Computed values

formula	space group	method	nearest neighbours (Cu–Br) [Å]	nearest neighbours (Pb–Br) [Å]	nearest neighbours (K–Br) [Å]
Br6Cu2K2Pb	C2/m	r2SCAN+rVV10	2.35	3.00	3.23